Calculations on an N atom (in C6H18N3Ti; bonded to 2 C and Ti; accepting an H bond from O; one of 3 alike) of the adsorbed product of the step O-H* + Ti(NMe2)4 → O-Ti(NMe2)3* + HNMe2 on Ge(100)-(2×1) with one OH and one H coadsorbed on each dimer in a non-alternating arrangement along the row (coverage 0.78 per nm²) with r²SCAN ΔSCF on r²SCAN+rVV10 geometries (remark: its lab check passed, but had no case like this; the product may have lower forms) yield a core-level N 1s binding energy (from the vacuum level of the adsorbate-free surface, calibrated to one measured line) of 402.46 eV. With optB88-vdW//rev-vdW-DF2, we obtain for the elementary step (CH3)3CNH2* → CH3C(CH2)(CH3)NH2* + H* on NH-covered Ir(111) with 7.8 preadsorbed NH per nm² (1.03 nm² cell) (remark: the same calculation in rev-vdW-DF2 missed its lab check on clean surfaces' barriers; the layer has a lower arrangement that the search missed; the barrier may be too high, as the path starts above the reactants' lowest state; the layer rearranges into a higher form than its reference, and a lower one may exist; it binds differently on the clean surface) an energy of the transition state less that on the clean surface, both relative to the gas of 1.86 eV. With LAK on r²SCAN geometries, we obtain for a Zn atom (bonded to 4 O; 3.88 Å from the defect) at interstitial H (charge -1; as H on metal; nearest metals Zn at 1.7 Å, Zn at 1.7 Å, Zn at 2.5 Å, Zn at 2.7 Å and In at 3.0 Å) in amorphous oxide with a metal composition of In:Ga:Zn = 2:1:3 (remark: such values missed their lab check; a learned potential made the glass; usually not the lowest form at this charge; includes a lasting rearrangement of the glass) a quadrupole coupling C_Q of ⁶⁷Zn of 20.5 MHz. With HSE06, we obtain for the V_N + 2F defect close to the Si2N2O/Si(001) interface (0.2 Å into the Si from interface 1) (remark: one site in one model) a net spin moment (charge state +1) of 0.00 μB. With RPBE, we obtain for a single Re adatom on Fe(100) an energy change on exchange with a surface atom of -1.018 eV. Calculations on yttrium-site scandium in cubic Y2O3 (charge +1, spin 1/2, on the Y site with 6 O at a mean 2.28 Å, about C1 symmetry, nucleus: O with 4 Y at 2.23 to 2.35 Å, 2.98 Å from the atom with the most spin) with r²SCAN on HSE06 geometries (remark: in a test radical the isotropic part was over 25% off the all-electron value) yield an isotropic ¹⁷O hyperfine coupling a of -5.05 MHz and an axial ¹⁷O hyperfine coupling b (A∥ = a + 2b) of -6.73 MHz. Calculations on the aqueous conversion of [Zr(C2H4NO2)(OH)2(H2O)3]⁺ (pentagonal bipyramidal, singlet, ligand bound by 1 amine N and 1 carboxyl O) to [Zr(C2H5NO2)(OH)3(H2O)]⁺ (octahedral, singlet, ligand bound by 2 carboxyl O, protonated at amine N) (balanced by liquid water; ligand, in any protonation state: glycinate) with ωB97M-V/SMD//B3LYP-D4 with no outer waters (remark: not checked against measurements) yield a standard Gibbs energy change at 25 °C of 5.8 kJ/mol. With DD-r²SCAN + one-dimensional multiphonon theory with HSE06 coupling, we obtain for C on O's site next to F on O's site in α-quartz SiO2 in P3221 (net spin 0 μB at charge +1 and 1 μB at charge 0) (remark: depends on where the coupling is taken; such values missed their lab check badly, and real capture can be far faster) a direct multiphonon capture cross-section at 300 K (hole capture at charge 0) of 3.8e-20 cm². With r²SCAN+rVV10, we obtain for the band of the antisymmetric Ru-B stretch of B bonded to three Ru (the lower in wavenumber of 2 such; one mode per cell) at the reacting site after the step BH3 → BH2* + H* on pristine Ru(0001) (1.0 nm² cell) (remark: the product may have lower forms) a mean length of the stretching bonds of 2.093 Å and a Cartesian force constant between the bond's two atoms (along the bond) of 6.6 eV/Å². Calculations on the reaction Ga(CH3)3(g) → Ga(CH3)2* + CH3* (dissociative adsorption; Ga(CH3)2 goes to the Bi atom and CH3 to the Ga atom) at two bonded surface atoms (bare Ga and bare Bi) on clean GaAs(110) surface (1.35 nm² cell) with r²SCAN+rVV10 yield a zero-point correction to the activation barrier (from the adsorbed state) of 0.00 eV, a zero-point correction to the transition-state energy (relative to the separated reactants) of 0.06 eV, a zero-point correction to the adsorption energy before reaction of 0.06 eV and a zero-point correction to the reaction energy (from the separated reactants to the product) of 0.05 eV. With r²SCAN+rVV10, we obtain for antipolar orthorhombic (Pbca) Hf0.5Zr0.5O2 with Lu on 6.25% of the cation sites and compensating vacancies on 1.56% of the O sites (clamped to the polar phase's (001) plane at -2% biaxial strain, in its own lowest orientation, one quasi-random Hf15Zr15Lu2O63 cell) a mean Bader charge of Lu of 2.20 e, a mean Bader charge of Hf of 2.73 e, a mean Bader charge of Zr of 2.69 e and a mean Bader charge of O of -1.36 e. With r2SCAN, we obtain for a Zn atom (bonded to 4 O; 2.38 Å from the defect) at interstitial H (charge -1; as a hydroxyl; nearest metals Zn at 2.4 Å, Zn at 2.4 Å, In at 2.6 Å, In at 2.7 Å and Ga at 3.1 Å) in amorphous oxide with a metal composition of In:Ga:Zn = 5:1:6 (remark: not checked against measurements; a learned potential made the glass; it may ionize in a larger cell; metals trap two of the electrons, and in HSE06 such forms are almost never as stable as charge +1; without the cell's charged background, about 0.2 eV higher per unit of positive charge; with the core hole its sign may differ) an initial-state Zn 1s binding-energy shift (relative to its element's mean in the defect-free film) of 0.08 eV and an initial-state Zn 1s binding-energy shift (relative to the same atom without the defect) of 0.12 eV.